Computed values

Compound & Symmetry & Case & Theory & Remark & Result \\
\hline
AsGa & F-43m & Cr_Ga at the Ga core of the 90° Shockley partial dislocation, Burgers vector 1/6⟨112⟩, line along ⟨110⟩, glide plane (111), core structure: glide set, with the double-period reconstruction, one defect per 16.0 Å of line & HSE06 on r²SCAN geometries & not checked against measurements; includes the potential of a charged line, which depends on the cell & ε(+1/-1) − E_VBM,bulk at the core 0.78 eV \\
GaN & P63mc & copper interstitial at an a-type edge dislocation threading along [0001], Burgers vector 1/3⟨11-20⟩, line along [0001], glide plane (1-100), core structure: 5/7 ring, one defect per 10.4 Å of line & r²SCAN & not checked against measurements & ε(0/-1) − E_VBM,bulk at the core 1.62 eV \\